Calculated properties

Calculations on substitutional Cl at the O site in amorphous Ga₂O₃ with r²SCAN (remark: a learned potential made the glass; not checked against measurements) yield a standard deviation over sites of the transition level (+1/-1) of 0.20 eV. Calculations on an O atom (bonded to 3 In; 3.14 Å from the defect) at an O vacancy holding one H (charge -1; as H on metal; the missing O was bonded to 1 In, 1 Ga and 2 Zn; nearest metals Zn at 1.6 Å, In at 2.0 Å, In at 2.2 Å, Zn at 2.3 Å and Ga at 3.0 Å) in amorphous In-Ga-Zn oxide (In:Ga:Zn = 4:2:3) with r²SCAN (remark: such values missed their lab check; a learned potential made the glass; it may ionize in a larger cell; metals trap two of the electrons, and in HSE06 such forms are almost never as stable as charge +1) yield a quadrupole coupling C_Q of ¹⁷O of 5.81 MHz and a field-gradient asymmetry η of 0.21. With r2SCAN+rVV10, we obtain for hexafluorobutadiene adsorbed on bare InP(110) (molecular adsorption, coverage 0.68 nm⁻²) (remark: this method missed its lab check) an adsorption energy (negative if bound) of -1.26 eV. Calculations on the first transition state in the aqueous cleavage of the Si-O bond of Si(OSiH3)2(SiH3)-OSiH3 (a cluster model of silicon's native oxide) by OH⁻ (3 further explicit waters, etchant at 1 mol/L, associative path; at this point: Si-O forms) with B3LYP-D4/C-PCM yield a Si-O distance (bond to the leaving group) of 1.640 Å, a magnitude of the imaginary frequency of 68 cm-1, a Si-O distance (forming bond) of 2.548 Å and an angle between the forming bond and the bond to the leaving group of 81 degrees. With r²SCAN, we obtain for a Ga atom (bonded to 4 O; 2.51 Å from the defect) at interstitial H (charge -1; as H on metal; nearest metals Ga at 1.5 Å, Ga at 2.5 Å, In at 2.6 Å, In at 3.0 Å and In at 3.1 Å) in amorphous oxide with a metal composition of In:Ga:Zn = 2:2:1 (remark: such values missed their lab check; a learned potential made the glass; usually not the lowest form at this charge; includes a lasting rearrangement of the glass; the sign means little, as η is near 1) a quadrupole coupling C_Q of ⁷¹Ga of 15.2 MHz and a field-gradient asymmetry η of 0.98. With LAK on r2SCAN geometries, we obtain for an O atom (bonded to 1 In, 1 Ga and 2 Zn; to 1 Ga and 2 Zn without the defect; 2.80 Å from the defect) at interstitial H (charge -1; as a hydroxyl; nearest metals Zn at 2.4 Å, In at 2.5 Å, Zn at 2.7 Å, Zn at 2.7 Å and In at 2.9 Å) in amorphous oxide with a metal composition of In:Ga:Zn = 2:1:2 (remark: such values missed their lab check; a learned potential made the glass; metals trap two of the electrons, and in HSE06 such forms are almost never as stable as charge +1; includes a lasting rearrangement of the glass; the sign means little, as η is near 1) a quadrupole coupling C_Q of ¹⁷O of -2.69 MHz. With r2SCAN+rVV10, we obtain for Ir_5 adsorbed on F-covered α-cristobalite SiO₂(101) (4.9 F/nm²) (unreacted with the surface) (remark: this method missed its lab check; a lower flat form between the capping groups may have been missed; the program warned about an electronic state; the flat form may be barely stable, or a saddle; the flat form isn't level) an energy of the heaped or upright form less the flat-lying form of -1.57 eV. Calculations on GaAs (F-43m) with Ge on 3.12% of the As sites (6.9×10²⁰ cm⁻³) (periodic array of neutral dopants, at the undoped r2SCAN lattice, site symmetry -43m) with r²SCAN (remark: not checked against measurements) yield a mean nearest-neighbor distance of Ge of 2.410 Å, a displacement of Ge from the lattice site of 0.00 Å and a mean nearest-neighbor distance of the replaced atom in the undoped host of 2.454 Å. Calculations on gaseous SiCl2(NEt2)⁺ (cation of: dichloro(diethylamido)silicon) with ωB97M-V//ωB97X-D3(BJ) yield a ground-state spin multiplicity of 1. With ωB97X-D3(BJ), we obtain for gaseous PH(CF3) (name: hydrido(trifluoromethyl)phosphorus) a P-H distance of 1.418 Å, a P-C distance of 1.879 Å and a C-P-H angle of 91 degrees. Calculations on the reaction Zn* + 2 F* + en(g) → Zn vacancy + ZnF2(en)(g) (en = ethylenediamine) at a top Zn atom (originally bonded to 4 F and 1 O) on fluorinated wurtzite ZnO(10-10), with 11.9 F per nm² (1.34 nm² cell) with HSE06-D3(BJ)//r2SCAN+rVV10 (remark: not checked against measurements; the surface is metastable, as it has a lower form) yield an overall reaction energy per atom removed of 0.99 eV. Calculations on the gas-phase dissociative ionization e⁻ + TiEtCl3 → TiCl3 + C2H5⁺ + 2 e⁻ with B2GP-PLYP-D3(BJ)//ωB97X-D3(BJ) (remark: not checked against measurements) yield a thermochemical threshold energy at 0 K of 10.33 eV.